At the DD-r²SCAN level, Zr_Si–F_O in α-quartz silicon(IV) oxide (P3₂21) (lowest formation energy configuration for each q) (remark: not checked against measurements) shows a relaxation volume (charge -1, Fermi level at the valence band top) of 32.8 Å³, a relaxation volume (charge -1, Fermi level at the conduction band bottom) of 12.1 Å³, a slope of the formation energy with tensile biaxial strain in the (001) plane (charge -1, Fermi level at the valence band top) of -146 meV/%, a slope of the formation energy with tensile strain under uniaxial stress along [100] (charge -1, Fermi level at the valence band top, minimum over orientations) of -123 meV/% and a slope of the formation energy with tensile strain under uniaxial stress along [100] (charge -1, Fermi level at the valence band top, maximum over orientations) of 2 meV/%. At the r2SCAN level, a Zn atom (bonded to 3 O; to 4 O without the defect; 2.70 Å from the defect) at an O vacancy holding one H (charge -1; as H on metal; the missing O was bonded to 1 In, 1 Ga and 2 Zn; nearest metals Ga at 1.8 Å, Zn at 2.1 Å, In at 2.4 Å, Zn at 2.7 Å and Ga at 3.2 Å) in amorphous multicomponent oxide with In, Ga and Zn cations in a mole ratio of 3:2:1 (remark: not checked against measurements; a learned potential made the glass; it may ionize in a larger cell; metals trap two of the electrons, and in HSE06 such forms are almost never as stable as charge +1; without the cell's charged background, about 0.2 eV higher per unit of positive charge; with the core hole its sign may differ) shows an initial-state Zn 1s binding-energy shift (relative to its element's mean in the defect-free film) of 0.65 eV and an initial-state Zn 1s binding-energy shift (relative to the same atom without the defect) of 0.75 eV. According to r2SCAN, a near-interface Si DB (three Si back bonds) with extra H in HfSiO₄/Si(001) (in the silicon, 0.7 Å away from interface 1 with HfSiO₄, top (001) face) (remark: one site in one model; a lower structure may be missing; the same calculation in HSE06 missed its lab check) has a passivation reaction energy (negative if exothermic) exchanging atoms with H2 molecules (Fermi level at mid-gap of Si) of -1.09 eV. According to PBEsol, argon atoms randomly occupying scandium lattice sites in scandium trialuminide (Pm3̄m) (2.9 defects per 100 lattice sites, i.e. 12% of the Sc sublattice) has a typical distance from Ar to the nearest Ar of 5.14 Å, a typical distance from Ar to the nearest Sc of 4.09 Å, a typical distance from Ar to the nearest Al of 2.88 Å, a typical distance from Sc to the nearest Sc of 4.05 Å, a typical distance from Sc to the nearest Al of 2.87 Å and a typical distance from Al to the nearest Al of 2.88 Å. According to r²SCAN+rVV10, antipolar o-Hf₀.₅Zr₀.₅O₂ (Pbca) with 12.5% Y cation substitution compensated by 3.12% vacancies on the O sublattice (on a (111) polar-phase template at 0% epitaxial strain, in its own energetically favored orientation, one Hf₁₄Zr₁₄Y₄O₆₂ quasirandom configuration) (remark: not checked against measurements) has an energy relative to the polar Pca21 film of -3.2 meV per formula unit. At the HSE06 level, N_O–Ge_Ga in beta-gallium sesquioxide (C2/m) (lowest formation energy configuration for each q) (remark: the pair may not be bound; its two charges lie on unlike sites or axes; not checked against measurements) shows a transition level above valence band (+2/+1) of 1.08 eV, a pressure coefficient of the transition level's height above the valence band (+2/+1) of -4 meV/GPa and a pressure coefficient of the transition level's depth below the conduction band (+2/+1) of 50 meV/GPa. According to HSE06, W_Hf–Mg_Hf in monoclinic hafnium(IV) oxide (q = -1, S = 1/2, approximately C1 symmetry) has a net spin on all the Hf atoms of 0.03 electrons, a net spin on all the Mg atoms of 0.00 electrons, a net spin on all the O atoms of 0.21 electrons and a net spin on all the W atoms of 0.76 electrons. At the r2SCAN level, nickel trialuminide (Pnma) (cementite structure with lattice parameters c < a < b, uniaxial tensile stress in the [001] direction, transverse stresses relaxed) shows a transverse strain (perpendicular to the load and to [100], at 13.8% tensile strain) of -3.4 %, a transverse strain (perpendicular to the load and to [100], at 15% tensile strain) of -3.6 %, a transverse strain (perpendicular to the load and to [100], at 16.2% tensile strain) of -3.9 % and a transverse strain (perpendicular to the load and to [100], at 17.5% tensile strain) of -4.1 %. At the r2SCAN level, Al_Si–Al_Si in 4H-carborundum (lowest formation energy configuration for each q) (remark: not checked against measurements) shows a relaxation volume (charge -1, Fermi level at the valence band top) of 7.2 Å³, a relaxation volume (charge -1, Fermi level at the conduction band bottom) of 6.8 Å³, a slope of the formation energy with tensile biaxial strain in the (001) plane (charge -1, Fermi level at the valence band top) of -115 meV/%, a slope of the formation energy with tensile strain under uniaxial stress along [100] (charge -1, Fermi level at the valence band top, minimum over orientations) of -78 meV/% and a slope of the formation energy with tensile strain under uniaxial stress along [100] (charge -1, Fermi level at the valence band top, maximum over orientations) of 18 meV/%. At the PBEsol ΔSCF on HSE06 geometries level, a Zn atom (bonded to 4 O at 1.90 to 2.05 Å; 3.6 Å from the defect's centre; 1.2 Å into the amorphous HfO2 from the interface) at an O vacancy (charge 0; 2.4 Å into the amorphous InGaZnO4 from the interface) in a stack of amorphous InGaZnO₄ with an amorphous HfO₂ overlayer (remark: atoms' shifts narrowly missed their lab check; one small model of the interface; includes a wider rearrangement of the stack; atoms move off their sites; the band offset between the layers probably has the wrong sign) shows a core-level Zn 2p binding-energy shift (relative to the mean line inside the amorphous InGaZnO4 without the defect) of -0.18 eV, an initial-state part of the Zn 2p shift (relative to the mean line inside the amorphous InGaZnO4 without the defect) of -0.07 eV and a final-state (screening) part of the Zn 2p shift (relative to the mean line inside the amorphous InGaZnO4 without the defect) of -0.11 eV. According to r²SCAN+rVV10//rev-vdW-DF2, the reaction CH2OH* → CH2* + OH* on Al-terminated D023-ZrAl3(110) (remark: the same calculation in rev-vdW-DF2 missed its lab check) has an activation barrier from the adsorbed reactant of 0.86 eV. According to rev-vdW-DF2, the band of the skeletal bend at CH bonded to two C and Ru (mixed with the bend of CH bonded to two C and Ru; skeletal bend at Ru bonded to two C and 9 Ru; the higher in wavenumber of 2 such; one mode per cell) at the reacting site before the step C5H5* + H* → CpH (earlier: CpH dissociates at a bond to H) on bare Ru(0001) (1.0 nm² cell) (remark: not checked against measurements) has an infrared intensity (per cell, field normal to the surface) of 0.0 km/mol. At the r2SCAN level, Au self-diffusion along the Σ5 (001) twist grain boundary in fcc Au (remark: this method missed its lab check; may depend on the cell's width) shows a formation energy of the Au self-interstitial of 0.52 eV. At the r²SCAN+rVV10 level, a neutral Al atom on Si's site in adsorbate-free Si(001)-(2×1) strained biaxially by −1.5% in the surface plane (2.29 nm² surface cell) (remark: includes a rearrangement of the surface) shows a mean length of the Al atom's bonds to the host (in the second atomic layer) of 2.47 Å, a mean length of the Al atom's bonds to the host (in the third atomic layer (under a dimer row)) of 2.64 Å and a mean length of the Al atom's bonds to the host (in the fourth atomic layer (under a dimer row)) of 2.47 Å. At the DD-r²SCAN level, V_Al–Zn_Al in wurtzite aluminium nitride (lowest formation energy configuration for each q) (remark: the spin is unsure; not checked against measurements) shows a relaxation volume (charge 0) of 9.5 Å³, a slope of the formation energy with tensile biaxial strain in the (001) plane (charge 0) of -202 meV/% and a slope of the formation energy with tensile strain under uniaxial stress along [100] (charge 0) of -72 meV/%. According to HSE06, Ir on Mg's site in Mg3CdTe4 (P-43m) (an ordered alloy) has an emission width at 300 K (hole capture at charge -1) of 0.32 eV. According to PBEsol on HSE06 geometries, V_Ge–Sb_Ge in diamond-cubic germanium (at the measured lattice, charge 0, spin 1/2, about Cs symmetry, nucleus: Ge with 3 Ge at 2.45 Å and 1 Sb at 2.66 Å, 6.06 Å from the atom with the most spin) (remark: another electronic state than HSE06's; the isotropic part lacks core polarization) has an isotropic ⁷³Ge hyperfine coupling a of -0.07 MHz and an axial ⁷³Ge hyperfine coupling b (A∥ = a + 2b) of 0.21 MHz. At the BEEF-vdW on rescaled rev-vdW-DF2 geometries level, rhodium substituting for a single silicon atom 0.6 Å beneath the nickel-terminated (100) surface of delta-Ni₂Si (axis convention b < a < c) (remark: the same calculation in rev-vdW-DF2 missed its lab check on pure metals) shows a segregation energy (from the like site 3.5 Å deep, negative if this site is favored) of -0.23 eV. According to r²SCAN molecular dynamics, the recoil ejection of TiH from the surface of clean TiN(100) surface after addition of 5.6 H/nm² (TiH given 8.847 eV along the outward surface normal as one unit, bound to the surface by 4 Ti-N and 1 Ti-H bonds, Ti 2.19 Å beneath the top atom, 0.71 nm² cell, T = 0 K, one MD run) has a largest displacement in the slab (as the TiH comes clear) of 0.38 Å. According to PW6B95-D3(BJ)//ωB97X-D3(BJ), the gas-phase reaction of the precursor Rh(hfac)(CO)₂ with the co-reactant HI, giving RhH(hfac)I(CO)₂ by oxidative addition (hfac: hexafluoroacetylacetonate) (remark: the same calculation in ωB97M-V missed its lab check on transition metals' reaction enthalpies) has a reaction enthalpy at 298 K of -9.5 kJ/mol. According to PBEsol ΔSCF on r²SCAN geometries, C_N–B_N in h-boron nitride (at the measured lattice, charge -1, atom: N with 3 B at 1.40 to 1.45 Å, 2.6 Å from the defect) (remark: such values missed their lab check) has a core-level N 1s binding-energy shift (relative to the perfect crystal) of -1.59 eV. At the r²SCAN on HSE06 geometries level, V_Zn–S_O in zincite (zinc monoxide) (spin-1/2 center with charge -1, near-Cs symmetry) (remark: this charge is never the stable one) shows a net spin on all the O atoms of 0.48 electrons, a net spin on all the S atoms of 0.43 electrons and a net spin on all the Zn atoms of 0.10 electrons. At the rev-vdW-DF2 level, an ordered monolayer of the carboxylic acid C8H8O2 (R-COOH → RCOO* + ½ H2, R = benzyl) on pristine Al(111) (3.63 molecules/nm², 1 per cell) (remark: this kind of calculation missed its lab check; such tilts were far too large) shows a tilt of the tails from the surface normal of 69 degrees. According to LAK on r²SCAN geometries, Si3Ge (P-4m2) with Te on 0.521% of the Si sites (1.9×10²⁰ cm⁻³) (ordered alloy, periodic array of neutral dopants, site beside 2 Si and 2 Ge, at the undoped r2SCAN lattice, site symmetry mm2, no spin-orbit coupling) (remark: not checked against measurements; another form is close in energy, and other methods may prefer it; one dopant per cell can't show mixed charge states) has a number of free electrons per dopant of 1. At the transition-state theory on RPBE//r²SCAN+rVV10 level, the reaction O-Hf(NEtMe)3* + H2O → O-Hf(NEtMe)2(OH)* + HNEtMe (co-reactant's ligand exchange; following O-H* + Hf(NEtMe)4 → O-Hf(NEtMe)3* + HNEtMe; the grafted Hf is bonded to two O of the surface) on a-InGaZnO₄ with 6.9 OH/nm² (1.16 nm² surface cell) (remark: r2SCAN+rVV10 missed its lab check on barriers; one patch of a glass that a learned potential made; the reference surface relaxed to a lower form) shows a log10 of the rate of crossing the barrier in s⁻¹ (from the gas at 1 Torr, per free site, 200 °C) of -0.6, a log10 of the rate of crossing the barrier in s⁻¹ (from the gas at 1 Torr, per free site, 300 °C) of -0.1, a log10 of the rate of crossing the barrier in s⁻¹ (from the gas at 1 Torr, per free site, 400 °C) of 0.3, a log10 of the rate constant of crossing the barrier in s⁻¹ (from the adsorbed state, 100 °C) of 5.9, a log10 of the rate constant of crossing the barrier in s⁻¹ (from the adsorbed state, 200 °C) of 7.3 and a log10 of the rate constant of crossing the barrier in s⁻¹ (from the adsorbed state, 300 °C) of 8.3. According to r2SCAN, a Ga atom (bonded to 6 O; 2.51 Å from the defect) at interstitial H (charge +1; as a hydroxyl; nearest metals Ga at 2.4 Å, Ga at 2.5 Å, In at 2.7 Å, Ga at 2.9 Å and Ga at 3.0 Å) in amorphous multicomponent oxide with In, Ga and Zn cations in a mole ratio of 2:3:1 (remark: not checked against measurements; a learned potential made the glass; without the cell's charged background, about 0.2 eV higher per unit of positive charge; with the core hole its sign may differ) has an initial-state Ga 1s binding-energy shift (relative to its element's mean in the defect-free film) of -0.05 eV and an initial-state Ga 1s binding-energy shift (relative to the same atom without the defect) of 0.28 eV. According to r2SCAN, AlSb (F-43m) with Be on 3.12% of the Al sites (5.4×10²⁰ cm⁻³) (periodic array of neutral dopants, at the undoped r2SCAN+rVV10 lattice, no spin-orbit coupling) (remark: not checked against measurements) has a Fermi level below the valence band edge of 0.173 eV and a Fermi level below the conduction band edge of 1.624 eV. According to r²SCAN+rVV10, layered hexagonal (held flat) GaN with Zn on 12.5% of the cation sites and Sn on 12.5% of the cation sites (stress-free, one quasi-random Ga36Zn6Sn6N48 cell) (remark: not checked against measurements) has a lattice constant a of 3.351 Å and a lattice constant c of 4.774 Å. At the RPBE on r²SCAN geometries level, Ir solute in molybdenum monocarbide (P6̄m2) (rich limits from the elemental reference phases or the onset of spontaneous vacancy formation, neglecting secondary compound phases) (remark: not checked against measurements) shows an equilibrium activation energy of diffusion as an interstitial, from its most stable site (Mo-rich) of 8.77 eV and an equilibrium activation energy of diffusion as an interstitial, from its most stable site (C-rich) of 9.14 eV. At the G0W0@ωB97X-D3(BJ)//ωB97X-D3(BJ) level, gaseous RuF3(OH) (name: trifluoro(hydroxo)ruthenium) (remark: not checked against measurements; a ground state's spin is unsure) shows a binding energy of occupied level 7 (counted from the highest, with levels of like energy grouped) of 13.9 eV, a binding energy of occupied level 8 (counted from the highest, with levels of like energy grouped) of 14.5 eV, a binding energy of occupied level 9 (counted from the highest, with levels of like energy grouped) of 14.5 eV, a binding energy of occupied level 10 (counted from the highest, with levels of like energy grouped) of 14.9 eV, a binding energy of occupied level 11 (counted from the highest, with levels of like energy grouped) of 15.2 eV and a binding energy of occupied level 12 (counted from the highest, with levels of like energy grouped) of 15.5 eV. According to DD-RSH-CAM, Hf_Mg in ordered Mg₀.₂₅Zn₀.₇₅Se (P4̄3m) (ordered alloy) has a distance from the Hf atom to its nearest neighbour, Se (charge +2) of 2.51 Å, a displacement of the Hf atom from the lattice site (charge +2) of 0.01 Å, a distance from the Hf atom to its nearest neighbour, Se (charge +1) of 2.58 Å, a displacement of the Hf atom from the lattice site (charge +1) of 0.00 Å, a distance from the Hf atom to its nearest neighbour, Se (charge 0) of 2.61 Å and a displacement of the Hf atom from the lattice site (charge 0) of 0.01 Å. According to RPBE//rev-vdW-DF2, the reaction AlH3(N(CH3)3)* → AlH2(N(CH3)3)* + H* on Al-terminated RuAl(100) precovered with 7.4 CO per nm² (1.07 nm² cell) has an activation barrier from the adsorbed reactant of 1.23 eV, an energy of the transition state relative to the gas-phase reactant of 0.30 eV and an energy of the transition state less that on the clean surface, both relative to the gas of 0.74 eV.